Crystal & Space group & System & Functional & Remark & Result \\
\hline
ZnPdSc & Cmcm, No. 63 & DFT-r2SCAN optimised structure, a$_{0}$ < c$_{0}$ < b$_{0}$ & PBEsol + Boltzmann transport with a constant mean free path & the same calculation in r2SCAN missed its lab check; the mean Hall coefficient's sign depends on the scattering that is assumed & ordinary weak-field Hall coefficient at 295 K (negative if electron-like) (field along a) -0.137 ×10⁻¹⁰ m³/C; ordinary weak-field Hall coefficient at 295 K (negative if electron-like) (field along b) 0.711 ×10⁻¹⁰ m³/C; ordinary weak-field Hall coefficient at 295 K (negative if electron-like) (field along c) -0.128 ×10⁻¹⁰ m³/C; ordinary weak-field Hall coefficient at 295 K (negative if electron-like) (averaged over directions) 0.149 ×10⁻¹⁰ m³/C \\
CaBe2Ge2 & P4/nmm & r2SCAN structure & PBEsol + Boltzmann transport with a constant relaxation time & the same calculation in r2SCAN missed its lab check on Hall coefficients for a constant mean free path; so anisotropic that a polycrystal's value can lie far from the mean & ordinary weak-field Hall coefficient at 295 K (negative if electron-like) (field along a) 4.05 ×10⁻¹⁰ m³/C; ordinary weak-field Hall coefficient at 295 K (negative if electron-like) (field along c) 1.05 ×10⁻¹⁰ m³/C; ordinary weak-field Hall coefficient at 295 K (negative if electron-like) (averaged over directions) 3.06 ×10⁻¹⁰ m³/C \\
PtBa & P6$_{3}$/mmc, No. 194 & - & RPBE + Boltzmann transport with electron-phonon scattering & the same calculation in r2SCAN missed its lab check on Hall coefficients for a constant mean free path & ordinary weak-field Hall coefficient at 295 K (negative if electron-like) (field along a) 22.9 ×10⁻¹⁰ m³/C; ordinary weak-field Hall coefficient at 295 K (negative if electron-like) (field along c) 22.2 ×10⁻¹⁰ m³/C; ordinary weak-field Hall coefficient at 295 K (negative if electron-like) (averaged over directions) 22.7 ×10⁻¹⁰ m³/C; phonon-limited Hall mobility at 295 K (from the means over directions) 72 cm²/(V s) \\
shandite Pb$_{2}$Ni$_{3}$S$_{2}$ & - & r2SCAN-relaxed structure & LAK + Boltzmann transport with a constant mean free path & the same calculation in r2SCAN missed its lab check & ordinary weak-field Hall coefficient at 295 K (negative if electron-like) (field along a) -2.85 ×10⁻¹⁰ m³/C; ordinary weak-field Hall coefficient at 295 K (negative if electron-like) (field along c) -6.48 ×10⁻¹⁰ m³/C; ordinary weak-field Hall coefficient at 295 K (negative if electron-like) (averaged over directions) -4.06 ×10⁻¹⁰ m³/C \\